Simulation summary

| formula | space group | case | method | density of states within about 0.2 eV of the Fermi energy [states/eV per atom] |
|---|---|---|---|---|
| TiNb2Mo3 (010) | Cmm2 | 11.3-Å-thick slab | DFT-PBEsol | 1.110 |